Simulation summary

When gaseous Rh(EtCp)⁻ (quartet, anion of: (ethylcyclopentadienyl)rhodium) is calculated with ωB97X-D3(BJ), the Hirshfeld charge on the Rh atom is -0.35 e, the Hirshfeld charge on the ethylcyclopentadienyl ligand is -0.65 e, the Hirshfeld spin population on the Rh atom is 2.58 and the Hirshfeld spin population on the ethylcyclopentadienyl ligand is 0.42. We ran ωB97X-D3(BJ) on gaseous RhO2 (name: rhodium dioxide) and found that its Hirshfeld charge on the Rh atom is 0.61 e, its Hirshfeld charge on each O atom is -0.31 e, its Hirshfeld spin population on the Rh atom is 0.84, its lowest Hirshfeld spin population on one O atom is -0.07 and its highest Hirshfeld spin population on one O atom is 0.22. We ran ωB97X-D3(BJ) on gaseous RhF2(NH2)⁻ (doublet, anion of: amidodifluororhodium) and found that its Hirshfeld charge on the Rh atom is 0.21 e, its Hirshfeld charge on each F atom is -0.45 e, its Hirshfeld charge on the amido ligand is -0.31 e, its Hirshfeld spin population on the Rh atom is 0.91, its Hirshfeld spin population on each F atom is 0.06 and its Hirshfeld spin population on the amido ligand is -0.03. We ran ωB97X-D3(BJ) on gaseous RhCp(NH3)⁺ (doublet, cation of: ammine(cyclopentadienyl)rhodium) and found that its Hirshfeld charge on the Rh atom is 0.45 e, its Hirshfeld charge on the cyclopentadienyl ligand is 0.25 e, its Hirshfeld charge on the ammine ligand is 0.30 e, its Hirshfeld spin population on the Rh atom is 0.72, its Hirshfeld spin population on the cyclopentadienyl ligand is 0.25 and its Hirshfeld spin population on the ammine ligand is 0.03. When gaseous Rh(CO)(NH3)⁺ (triplet, cation of: ammine(carbonyl)rhodium) is calculated with ωB97X-D3(BJ) (remark: a ground state's spin is unsure), the Hirshfeld charge on the Rh atom is 0.56 e, the Hirshfeld charge on the carbonyl ligand is 0.12 e, the Hirshfeld charge on the ammine ligand is 0.32 e, the Hirshfeld spin population on the Rh atom is 1.94, the Hirshfeld spin population on the carbonyl ligand is 0.03 and the Hirshfeld spin population on the ammine ligand is 0.03. We ran ωB97X-D3(BJ) on gaseous RhMe2⁺ (triplet, cation of: dimethylrhodium) (remark: a ground state's spin is unsure) and found that its Hirshfeld charge on the Rh atom is 0.79 e, its Hirshfeld charge on each methyl ligand is 0.11 e, its Hirshfeld spin population on the Rh atom is 1.78 and its Hirshfeld spin population on each methyl ligand is 0.11. When gaseous Rh(iPr-amd)(CO)⁺ (doublet, cation of: carbonyl(N,N'-diisopropylacetamidinato)rhodium) is calculated with ωB97X-D3(BJ), the Hirshfeld charge on the Rh atom is 0.42 e, the Hirshfeld charge on the N,N'-diisopropylacetamidinato ligand is 0.49 e, the Hirshfeld charge on the carbonyl ligand is 0.09 e, the Hirshfeld spin population on the Rh atom is 0.50, the Hirshfeld spin population on the N,N'-diisopropylacetamidinato ligand is 0.51 and the Hirshfeld spin population on the carbonyl ligand is -0.01. We ran ωB97X-D3(BJ) on gaseous RhCl4⁺ (singlet, cation of: rhodium tetrachloride) and found that its Hirshfeld charge on the Rh atom is 0.64 e and its Hirshfeld charge on each Cl atom is 0.09 e. When gaseous RhCp(chd)⁺ (doublet, cation of: (1,3-cyclohexadiene)(cyclopentadienyl)rhodium) is calculated with ωB97X-D3(BJ), the Hirshfeld charge on the Rh atom is 0.44 e, the Hirshfeld charge on the cyclopentadienyl ligand is 0.22 e, the Hirshfeld charge on the 1,3-cyclohexadiene ligand is 0.34 e, the Hirshfeld spin population on the Rh atom is 0.49, the Hirshfeld spin population on the cyclopentadienyl ligand is 0.26 and the Hirshfeld spin population on the 1,3-cyclohexadiene ligand is 0.25. We ran ωB97X-D3(BJ) on gaseous Rh(PF3) (name: (trifluorophosphine)rhodium) and found that its Hirshfeld charge on the Rh atom is 0.10 e, its Hirshfeld charge on the trifluorophosphine ligand is -0.10 e, its Hirshfeld spin population on the Rh atom is 1.02 and its Hirshfeld spin population on the trifluorophosphine ligand is -0.02. We ran ωB97X-D3(BJ) on gaseous RhCp(PF3) (name: (cyclopentadienyl)(trifluorophosphine)rhodium) (remark: a ground state's spin is unsure) and found that its Hirshfeld charge on the Rh atom is 0.17 e, its Hirshfeld charge on the cyclopentadienyl ligand is -0.07 e and its Hirshfeld charge on the trifluorophosphine ligand is -0.09 e. We ran ωB97X-D3(BJ) on gaseous RhCl(NH2)⁺ (triplet, cation of: amidochlororhodium) and found that its Hirshfeld charge on the Rh atom is 0.82 e, its Hirshfeld charge on the Cl atom is -0.06 e, its Hirshfeld charge on the amido ligand is 0.24 e, its Hirshfeld spin population on the Rh atom is 1.41, its Hirshfeld spin population on the Cl atom is 0.11 and its Hirshfeld spin population on the amido ligand is 0.48.